Crystal & Symmetry & Case & Theory & Remark & Vacuum work function [eV] \\
\hline
Sc$_{6}$IrSb$_{2}$(10$\bar{1}$0) slab & P$\bar{6}$2m & 19.8 Å film & hybrid DFT (HSE06) & - & 3.14 \\
Fe$_{3}$GeTe$_{2}$ & P6$_{3}$/mmc & 2D sheet, 2 layers & HSE06+D3(BJ) & doubtful: the cells may be in different spin or electronic states, so their differences needn't come from the stated change & 4.65 \\
AgCuGa4 & P4/mmm & (101) surface, 13.7 Å film & r2SCAN+rVV10 & doubtful: the cells may differ in a second way, such as a distortion that only some of them made, so their differences needn't come from the stated change & 4.38 \\
Ti$_{3}$GaC(100) slab & P4/mbm & 11.6 Å film & DFT-PBEsol & - & 2.65 \\
Ru$_{3}$CuAl$_{2}$(11$\bar{2}$0) slab & P$\bar{3}$m1 & 6.3 Å film & DFT (r2SCAN) & - & 4.75 \\
YbIn3 & Pm-3m & (111) surface, 5.3 Å film & MVS & - & 3.59 \\
LaIr$_{2}$GeP(100) slab & P4/nmm & 6.2 Å film & DFT-PBEsol & - & 4.02 \\
UPdGa(10$\bar{1}$0) slab & P$\bar{6}$2m & 17.6 Å film & DFT (LDA) & - & 3.56 \\
LaNi2In & P63/mmc & (11-20) surface, 11.0 Å film & GAM & - & 3.30 \\
Y$_{4}$PdNi(001) slab & C2/c & 5.1 Å film & AM05 & - & 2.09 \\
W2IrRh & I4/mmm & (100) surface, 3.9 Å film & BLYP & - & 3.84 \\
CoCu2Al2 & I4mm & (110) surface, 6.3 Å film & DFT (r2SCAN) & - & 4.76 \\
IrNi$_{2}$Sb$_{6}$(10$\bar{1}$0) slab & P$\bar{3}$1m & 11.5 Å film & hybrid DFT (HSE06) & - & 4.67 \\
Fe2NiGa & F-43m & (110) surface, 8.0 Å film & DFT (r2SCAN) & - & 4.82 \\
SrZnSb2 & Pnma & (010) surface, 10.9 Å film & MGGAC & doubtful & 4.09 \\
Sr$_{2}$ZnGa$_{2}$(010) slab & C2/m & 9.4 Å film & DFT (r2SCAN) & - & 3.07 \\
Ca4YIn5 & P4/mmm & (110) surface, 10.7 Å film & HISS & - & 3.42 \\
Mg2Si & Fm-3m & (311) surface, 5.7 Å film & hybrid DFT (HSE06) & - & 4.37 \\
MgLa$_{3}$Y$_{2}$(101) slab & P4/mmm & 10.6 Å film & TASK & - & 2.63 \\
BaPd2Ga & P63/mmc & (10-10) surface, 7.6 Å film & DFT (LDA) & - & 2.94 \\
Rh5Pt4 & I4/mmm & (001) surface, 7.7 Å film & hybrid DFT (HSE06) & - & 5.41 \\
Sc$_{2}$As(001) slab & P4/nmm & 7.4 Å film & TASK & - & 1.44 \\
TaIr$_{5}$(010) slab & Cmmm & 17.4 Å film & vdW-DF-cx & - & 5.17 \\
Y2ZnIn & P4/mmm & (110) surface, 12.7 Å film & vdW-DF-cx & - & 3.76 \\
La$_{5}$PtZn$_{4}$(110) slab & P4/mmm & 10.5 Å film & r2SCAN+SOC & - & 2.87 \\
PbSn$_{4}$Se$_{5}$(100) slab & C2/m & 18.3 Å film & DFT-PBEsol & doubtful: the cells may differ in a second way, such as a distortion that only some of them made, so their differences needn't come from the stated change & 4.55 \\
Pd$_{4}$AuCu(101) slab & P4/mmm & 10.7 Å film & WC & - & 4.96 \\
Ca$_{2}$LaAu$_{2}$(100) slab & P4/mbm & 11.8 Å film & r2SCAN+SOC & - & 2.95 \\
Ir$_{3}$RhIn$_{4}$(100) slab & I4/mmm & 11.4 Å film & DFT-PBEsol & - & 4.83 \\
V$_{2}$MoAu(001) slab & P4/nmm & 12.3 Å film & r2SCAN+SOC & - & 4.92 \\
HfFe$_{6}$Sn$_{6}$(10$\bar{1}$1) slab & P6/mmm & 12.2 Å film & mBEEF & not the ground state & 4.47 \\
Ti4FeRh & P4/mmm & (101) surface, 5.7 Å film & DFT-PBEsol & - & 3.28 \\